Within scalar-relativistic r2SCAN, an isolated pair of neutral Ar and Ag atoms (lowest electronic state found, spin-unrestricted) is found to have a net unpaired electron count at an internuclear distance of 2 Å of 1, a net unpaired electron count at an internuclear distance of 2.2 Å of 1, a net unpaired electron count at an internuclear distance of 2.4 Å of 1, a net unpaired electron count at an internuclear distance of 2.6 Å of 1, a net unpaired electron count at an internuclear distance of 2.8 Å of 1 and a net unpaired electron count at an internuclear distance of 3 Å of 1. Within scalar-relativistic CCSD(T), the Al–Ta pair (neutral atoms, isolated) (for the lowest-energy unrestricted determinant found) (remark: less sure, as one determinant describes the pair poorly; unlike r2SCAN's) is found to have a net unpaired electron count at an internuclear distance of 2 Å of 0.00. Within scalar-relativistic r2SCAN, the Al–Cr pair (neutral atoms, isolated) (for the lowest-energy unrestricted determinant found) (remark: spin-contaminated, so the true ground state's may differ) is found to have a net unpaired electron count at an internuclear distance of 1.8 Å of 5, a net unpaired electron count at an internuclear distance of 2 Å of 5 and a net unpaired electron count at an internuclear distance of 2.2 Å of 5. the Ga–Sn pair (neutral atoms, isolated) (for the lowest-energy unrestricted determinant found) was studied in scalar-relativistic Hartree-Fock (remark: unlike r2SCAN's), where its net unpaired electron count at an internuclear distance of 0.35 Å equals 3 and its net unpaired electron count at an internuclear distance of 2 Å equals 3. Within scalar-relativistic r2SCAN, the Li–Cs pair (neutral atoms, isolated) (for the lowest-energy unrestricted determinant found) is found to have a net unpaired electron count at an internuclear distance of 0.1 Å of 0.00, a net unpaired electron count at an internuclear distance of 0.125 Å of 2, a net unpaired electron count at an internuclear distance of 0.15 Å of 2, a net unpaired electron count at an internuclear distance of 0.2 Å of 2, a net unpaired electron count at an internuclear distance of 0.25 Å of 2 and a net unpaired electron count at an internuclear distance of 0.3 Å of 2. the Br–Ag pair (neutral atoms, isolated) (for the lowest-energy unrestricted determinant found) was studied in scalar-relativistic r2SCAN, where its net unpaired electron count at an internuclear distance of 0.3 Å equals 0.00, its net unpaired electron count at an internuclear distance of 0.35 Å equals 2, its net unpaired electron count at an internuclear distance of 0.45 Å equals 2, its net unpaired electron count at an internuclear distance of 0.5 Å equals 2, its net unpaired electron count at an internuclear distance of 0.6 Å equals 2 and its net unpaired electron count at an internuclear distance of 0.8 Å equals 0.00. the Cu–Ga pair (neutral atoms, isolated) (for the lowest-energy unrestricted determinant found) was studied in scalar-relativistic ωB97M-V (remark: unlike r2SCAN's), where its net unpaired electron count at an internuclear distance of 0.45 Å equals 0.00 and its net unpaired electron count at an internuclear distance of 0.5 Å equals 0.00. an isolated pair of neutral Br and Ba atoms (lowest electronic state found, spin-unrestricted) was studied in scalar-relativistic Hartree-Fock (remark: unlike r2SCAN's), where its net unpaired electron count at an internuclear distance of 0.6 Å equals 7, its net unpaired electron count at an internuclear distance of 0.7 Å equals 3, its net unpaired electron count at an internuclear distance of 1 Å equals 3 and its net unpaired electron count at an internuclear distance of 1.1 Å equals 3. the B–Cd pair (neutral atoms, isolated) (for the lowest-energy unrestricted determinant found) was studied in scalar-relativistic PBE0 (remark: unlike r2SCAN's), where its net unpaired electron count at an internuclear distance of 0.35 Å equals 1, its net unpaired electron count at an internuclear distance of 0.9 Å equals 1 and its net unpaired electron count at an internuclear distance of 1.6 Å equals 1. the Ca–Xe pair (neutral atoms, isolated) (for the lowest-energy unrestricted determinant found) was studied in scalar-relativistic r2SCAN, where its net unpaired electron count at an internuclear distance of 0.7 Å equals 0.00, its net unpaired electron count at an internuclear distance of 0.8 Å equals 0.00, its net unpaired electron count at an internuclear distance of 0.9 Å equals 0.00, its net unpaired electron count at an internuclear distance of 1 Å equals 0.00, its net unpaired electron count at an internuclear distance of 1.1 Å equals 4 and its net unpaired electron count at an internuclear distance of 1.2 Å equals 4. the Mn–Ta pair (neutral atoms, isolated) (for the lowest-energy unrestricted determinant found) was studied in scalar-relativistic ωB97M-V (remark: unlike r2SCAN's), where its net unpaired electron count at an internuclear distance of 0.4 Å equals 2, its net unpaired electron count at an internuclear distance of 0.7 Å equals 0.00 and its net unpaired electron count at an internuclear distance of 2 Å equals 2. the Y–Ir pair (neutral atoms, isolated) (for the lowest-energy unrestricted determinant found) was studied in scalar-relativistic r2SCAN, where its net unpaired electron count at an internuclear distance of 1.6 Å equals 0.00, its net unpaired electron count at an internuclear distance of 1.8 Å equals 0.00 and its net unpaired electron count at an internuclear distance of 2 Å equals 0.00. Within scalar-relativistic LDA, the Al–Mn pair (neutral atoms, isolated) (for the lowest-energy unrestricted determinant found) (remark: unlike r2SCAN's) is found to have a net unpaired electron count at an internuclear distance of 0.9 Å of 0.00 and a net unpaired electron count at an internuclear distance of 1.2 Å of 2. Within scalar-relativistic MP2, the Tc–Cs pair (neutral atoms, isolated) (for the lowest-energy unrestricted determinant found) (remark: unlike r2SCAN's) is found to have a net unpaired electron count at an internuclear distance of 0.5 Å of 2, a net unpaired electron count at an internuclear distance of 0.6 Å of 0.00 and a net unpaired electron count at an internuclear distance of 1.8 Å of 2. an isolated pair of neutral Sr and Ba atoms (lowest electronic state found, spin-unrestricted) was studied in scalar-relativistic CCSD(T) (remark: unlike r2SCAN's), where its net unpaired electron count at an internuclear distance of 0.6 Å equals 2, its net unpaired electron count at an internuclear distance of 0.7 Å equals 0.00, its net unpaired electron count at an internuclear distance of 1.5 Å equals 2, its net unpaired electron count at an internuclear distance of 1.6 Å equals 2, its net unpaired electron count at an internuclear distance of 3.25 Å equals 0.00 and its net unpaired electron count at an internuclear distance of 3.5 Å equals 0.00. Within scalar-relativistic r2SCAN, the Co–Zr pair (neutral atoms, isolated) (for the lowest-energy unrestricted determinant found) is found to have a net unpaired electron count at an internuclear distance of 0.25 Å of 1, a net unpaired electron count at an internuclear distance of 0.3 Å of 1, a net unpaired electron count at an internuclear distance of 0.35 Å of 1, a net unpaired electron count at an internuclear distance of 0.4 Å of 1, a net unpaired electron count at an internuclear distance of 0.45 Å of 1 and a net unpaired electron count at an internuclear distance of 0.5 Å of 1. the Li–I pair (neutral atoms, isolated) (for the lowest-energy unrestricted determinant found) was studied in scalar-relativistic Hartree-Fock (remark: unlike r2SCAN's), where its net unpaired electron count at an internuclear distance of 0.15 Å equals 2. Within scalar-relativistic MP2, an isolated pair of neutral He and Ta atoms (lowest electronic state found, spin-unrestricted) (remark: unlike r2SCAN's) is found to have a net unpaired electron count at an internuclear distance of 0.4 Å of 3, a net unpaired electron count at an internuclear distance of 0.7 Å of 1, a net unpaired electron count at an internuclear distance of 0.8 Å of 1, a net unpaired electron count at an internuclear distance of 1.6 Å of 3 and a net unpaired electron count at an internuclear distance of 1.8 Å of 3. an isolated pair of neutral H and Zr atoms (lowest electronic state found, spin-unrestricted) was studied in scalar-relativistic LDA (remark: unlike r2SCAN's), where its net unpaired electron count at an internuclear distance of 0.4 Å equals 3, its net unpaired electron count at an internuclear distance of 0.7 Å equals 1, its net unpaired electron count at an internuclear distance of 1.2 Å equals 1, its net unpaired electron count at an internuclear distance of 1.3 Å equals 1, its net unpaired electron count at an internuclear distance of 1.4 Å equals 1 and its net unpaired electron count at an internuclear distance of 1.5 Å equals 1. Within scalar-relativistic r2SCAN, the Al–As pair (neutral atoms, isolated) (for the lowest-energy unrestricted determinant found) is found to have a net unpaired electron count at an internuclear distance of 0.2 Å of 2, a net unpaired electron count at an internuclear distance of 0.25 Å of 2, a net unpaired electron count at an internuclear distance of 0.3 Å of 2, a net unpaired electron count at an internuclear distance of 0.35 Å of 2, a net unpaired electron count at an internuclear distance of 0.4 Å of 0.00 and a net unpaired electron count at an internuclear distance of 0.45 Å of 0.00. Within scalar-relativistic PBE0, the Ca–Lu pair (neutral atoms, isolated) (for the lowest-energy unrestricted determinant found) (remark: unlike r2SCAN's) is found to have a net unpaired electron count at an internuclear distance of 0.4 Å of 1, a net unpaired electron count at an internuclear distance of 0.6 Å of 1, a net unpaired electron count at an internuclear distance of 1.1 Å of 3 and a net unpaired electron count at an internuclear distance of 2.8 Å of 3. the B–Ga pair (neutral atoms, isolated) (for the lowest-energy unrestricted determinant found) was studied in scalar-relativistic Hartree-Fock (remark: unlike r2SCAN's), where its net unpaired electron count at an internuclear distance of 0.5 Å equals 2. an isolated Zr⁰–Zr⁰ atom pair (for the lowest-energy unrestricted determinant found) was studied in scalar-relativistic LDA (remark: the basis may hold a barely bound electron too tightly; unlike r2SCAN's), where its net unpaired electron count at an internuclear distance of 0.35 Å equals 2. Within scalar-relativistic r2SCAN, the B–Pb pair (neutral atoms, isolated) (for the lowest-energy unrestricted determinant found) is found to have a net unpaired electron count at an internuclear distance of 0.2 Å of 1, a net unpaired electron count at an internuclear distance of 0.25 Å of 1, a net unpaired electron count at an internuclear distance of 0.3 Å of 1, a net unpaired electron count at an internuclear distance of 0.35 Å of 1, a net unpaired electron count at an internuclear distance of 0.4 Å of 1 and a net unpaired electron count at an internuclear distance of 0.45 Å of 1.